{"formula": "WS2 with 4 layers stacked AbA, CaC, AcA, CaC from the bottom up", "case": "atomic planes listed from the bottom, A/B/C for anions and a/b/c for cations", "xc": "LDA", "remark": "not checked against measurements", "a (fixed at the monolayer value) [Å]": 3.131, "potential step (top vacuum minus bottom vacuum) [mV]": 79.2, "2D sheet polarization normal to the plane (positive toward the top) [pC/m]": 0.701}
{"formula": "amorphous SiO2 with 4.1 OH per nm²", "case": "band of the C-C stretch of CH bonded to two C (mixed with the skeletal bend at CH bonded to two C; bend of CH bonded to two C; the 4th highest in wavenumber of 4 such; one mode per cell) at the reacting site after the step O-H* + SiPh(OMe)3 → O-SiPh(OMe)2* + MeOH, 1.5 nm² cell", "xc": "rev-vdW-DF2", "remark": "not checked against measurements; one small patch, and a learned potential made the glass; the product may have lower forms", "IR band intensity per simulation cell (electric field along the surface normal) [km/mol]": 3.8}